{"formula": "Ni3(AsO4)2", "sg": "Cmce", "xc": "r2SCAN+U", "elastic constant (C44) [GPa]": 73.4, "elastic constant (C55) [GPa]": 84.7, "elastic constant (C66) [GPa]": 70.7}
{"formula": "Sc5Mg2NiPd2", "sg": "P4/mbm", "xc": "r²SCAN", "field gradient Vzz (Mg) [×10²¹ V/m²]": -0.41, "field gradient's asymmetry (Mg)": 0.06, "quadrupole coupling size (Mg) [MHz]": 1.98, "highest NQR line (Mg) [MHz]": 0.593, "field gradient Vzz (Pd) [×10²¹ V/m²]": 6.58, "field gradient's asymmetry (Pd)": 0.90}